DFT results

reaction Ga(SiH3)3(g) + e⁻ → Ga(SiH3)2⁺(g) + SiH3(g) + 2e⁻; r2SCAN-D4//ωB97X-D3(BJ) (remark: not checked against measurements); thermodynamic threshold energy at 0 K 9.02 eV
adsorbed Cu cluster of size n = 5 on Ru(0001), lowest-energy structure found, unreacted with the surface; r2SCAN+rVV10 (remark: this method missed its lab check); per-atom energy with the bulk metal as zero 0.20 eV; average binding energy per atom of the supported cluster, free-atom reference (positive = bound) 3.94 eV; ΔE of fission into supported clusters of size 3 and 2 0.64 eV